DFT results

Compound & Symmetry & System & Functional & Remark & Formation energy [eV] \\
\hline
β-MoTe$_2$ & - & neutral Va$_{Mo}$ (site 1 of 2), 24-site supercell, μ_Mo at the Mo-rich limit & PBE+D3(BJ) & - & 2.2 \\
TaW$_6$Mo & R$\bar{3}$m, rhombohedral & neutral Mo$_{W}$ (next to 3 Mo, 1 Ta and 4 W), relative to the pure elements, supercell of 32 atoms & DFT (r2SCAN) & - & 0.0 \\
WMoN2 & P63/mmc & neutral N vacancy, 32-atom cell, from the pure elements & DFT (PBEsol) & - & 1.9 \\
MgY & P$\bar{6}$m2, hexagonal & neutral Mg$_{Y}$ (next to 12 Y), 24-site supercell, μ_Mg at the Mg-rich limit & PBE+D3(BJ)-ATM+SOC & doubtful: it includes the strain energy of another functional's geometry & 0.1 \\
Al4SeS3 & P3m1 & neutral Se interstitial, 32-atom cell, from the pure elements & PBE+D3(BJ) & - & -0.2 \\
Ag2In2AsBr & Pmn21 & neutral In vacancy (next to 2 Ag and 2 As), 24-atom cell, from the pure elements & PET-OMat-S+D3(BJ) (machine-learned potential) & - & 0.6 \\
Sn$_3$Si$_3$N$_8$ & Pm, monoclinic & neutral Si$_{Sn}$ (site 2 of 3), relative to the pure elements, supercell of 28 atoms & rev-vdW-DF2 & - & -4.1 \\
Cu$_2$InAlO$_4$ & R$\bar{3}$m, rhombohedral & neutral Va$_{O}$ (next to 1 Cu), relative to the pure elements, supercell of 32 atoms & vdW-DF-cx & doubtful: it includes the strain energy of another functional's geometry & 3.6 \\